Simulation summary

HISS predicts that Zn$_4$Co$_3$ (R$\bar{3}$m) has a spin polarisation near the Fermi level of -22.37 % and a largest spin moment on one atom of 2.011 μB.